Calculated properties

| Compound | Symmetry | System | Functional | Remark | Result |
|---|---|---|---|---|---|
| lead(II) selenide | - | nanosheet, +2.4% biaxial strain in its plane | DFT (PBEsol) | - | E_strain 12.87 meV/atom; mean normal membrane stress (tension positive) 1.731 N/m |
| Hf2N2O | C2/m | - | SCAN | doubtful: it includes the strain energy of another functional's geometry | energy relative to the C2/c phase 3.04 meV/atom |